DFT results

Compound & Space group & Method & Result \\
\hline
La$_{3}$CeO$_{6}$ & R$\bar{3}$ & r2SCAN+U shifted to the HSE06 gap & calculated onset above band gap 0.71 eV; onset of direct absorption at 10 per μm 6.53 eV; direct absorption at 589 nm 0.00 per μm; efficiency of an ideal solar cell 0.5 μm thick by direct absorption 3.5 % \\
BaCaPd & P2$_{1}$/m & r2SCAN meta-GGA & interband ε2 (0.5 eV) 37; interband ε2 (0.75 eV) 36; interband ε2 (1 eV) 35; interband ε2 (1.25 eV) 28; interband ε2 (1.5 eV) 17; interband ε2 (2 eV) 9.8 \\